Simulation summary

Task: estimate the PBEsol result for the Ge$_{\mathrm{P}}$ defect in chalcopyrite MgSiP$_2$ (1 of 20 replaced).
Answer: ΔE$_{sub}$ 1.9 eV

Task: estimate the PBEsol result for the neutral In$_{\mathrm{P}}$ defect (site 1 of 2) in In$_3$PSb$_2$ in P3m1 (pure-element reservoirs, 36-atom supercell) (remark: doubtful).
Answer: formation enthalpy 1.4 eV

Q: What does PET-OMat-S (machine-learned potential) give for the Cd$_{\mathrm{Ga}}$ defect (site 4 of 6) in Ga$_3$P$_2$As in P3m1 (1 of 18 replaced)?
A: The ΔE$_{sub}$ is 0.9 eV.

Task: estimate the PBEsol result for the As$_{\mathrm{S}}$ defect in SnCu$_2$SSe$_2$ in Cm (1 of 6 replaced).
Answer: calculated HOMO-LUMO energy gap ΔE$_{HL}$ 0.000 eV

Q: What does PBEsol give for the Bi$_{\mathrm{Si}}$ defect (site 2 of 3) in Ge$_5$Si$_3$ in Pm (1 of 24 replaced)?
A: The calculated HOMO-LUMO energy gap ΔE$_{HL}$ is 0.000 eV.

Q: What does r²SCAN+SOC give for the neutral Vac$_{\mathrm{Mg}}$ defect (site 3 of 3) in RuMg$_3$ in I4/mmm (supercell of 32 atoms, under ruthenium-rich conditions) (remark: doubtful: it includes the strain energy of another functional's geometry)?
A: The formation enthalpy is 1.2 eV.

Q: What does PBEsol give for the neutral Vac$_{\mathrm{Se}}$ defect (site 1 of 2) in Cd$_5$MgSe$_2$Te$_4$ in P3m1 (pure-element reservoirs, 36-atom supercell)?
A: The formation enthalpy is 2.8 eV.

Task: estimate the r²SCAN+D3(BJ) result for the As$_{\mathrm{Te}}$ defect in Ga$_2$TeSe in P-6m2 (1 of 8 replaced).
Answer: lattice parameter a 3.927 angstrom, c-axis lattice parameter 16.01 angstrom, mean dopant–neighbour distance over the 3 closest atoms 2.397 angstrom and per-atom volume change ΔV/V$_0$ -2.628 %

Q: What does HISS give for BiMnS$_2$ in C2/m?
A: The density of states N(E) averaged over approximately E$_F$ ± 0.4 eV is 0.379 states/eV per atom, the spin polarization near E$_F$ is 68.98 % and the highest spin moment of any atom is 4.296 μB.

Task: estimate the HSE06 result for ScY$_2$N$_3$ in P-3m1.
Answer: calculated E$_{gap}$ 1.0 eV

Q: What does r2SCAN give for the (110) surface plane of AgNiCo$_2$ in P4mm (d$_{slab}$ = 5.5 Å)?
A: The calculated E$_{gap}$ is 0.0 eV.

Task: estimate the SCAN+rVV10 result for GaInB$_4$As$_6$ in Cm (remark: doubtful: it includes the strain energy of another functional's geometry).
Answer: ΔH$_{mix}$ relative to GaB$_2$As$_3$ (Imm2) and InB$_2$As$_3$ (Imm2) 10.61 meV per atom

Task: estimate the HSE06 result for the (001) surface plane of CuLaCaTe$_3$ in P2$_1$/m (d$_{slab}$ = 9.6 Å).
Answer: ionization potential 5.2 eV

Task: estimate the PET-OMat-S (machine-learned potential) result for Au3Zn7Cu in Cm.
Answer: bulk elastic modulus 98 GPa

Q: What does HSEsol give for a sheet of ZrSHBr in R3m (2 ML) (remark: doubtful)?
A: The ionization potential is 7.3 eV.

Q: What does r²SCAN+SOC give for the (010) surface plane of PdZrGe in P2$_1$/m (d$_{slab}$ = 7.9 Å)?
A: The calculated E$_{gap}$ is 0.0 eV.

Task: estimate the HSE06 result for the In$_{\mathrm{Pb}}$ defect in a sheet of ZnPbSeTe (1 of 9 replaced) (remark: doubtful: it includes the strain energy of another functional's geometry).
Answer: ΔE$_{sub}$ 0.2 eV

Task: estimate the vdW-DF-C09 result for the (110) surface of TiV2Ir in Ama2 (5.9 Å film).
Answer: density of states N(E) averaged over approximately E$_F$ ± 0.2 eV 1.345 states/eV per atom

Q: What does PBEsol give for GaRuZrSc in P4mm?
A: The density of states N(E) averaged over approximately E$_F$ ± 0.4 eV is 0.416 states/eV per atom.

Task: estimate the r²SCAN+rVV10 result for the (11-20) surface plane of MnScCsBr$_6$ in P312 (d$_{slab}$ = 6.8 Å).
Answer: highest spin moment of any atom 4.464 μB

Task: estimate the GAM result for the (010) surface plane of TaVO$_4$ in P2$_1$/c (d$_{slab}$ = 4.7 Å) (remark: doubtful: it includes the strain energy of another functional's geometry).
Answer: surface energy 0.8 J m⁻²

Q: What does PBEsol+D3 give for Al$_4$SrBaO$_8$ in Imm2?
A: The calculated width of the largest electronic gap close to E$_F$ is 4.398 eV and the calculated HOMO-LUMO energy gap ΔE$_{HL}$ is 4.398 eV.

Task: estimate the r2SCAN result for the (001) surface plane of InAg$_2$Au$_6$ in C2/m (d$_{slab}$ = 8.2 Å).
Answer: density of states N(E) averaged over approximately E$_F$ ± 0.2 eV 0.312 states/eV per atom

Q: What does TASK give for LiMg3W2Pd18 in I4mm?
A: The density of states N(E) averaged over approximately E$_F$ ± 0.4 eV is 0.638 states/eV per atom.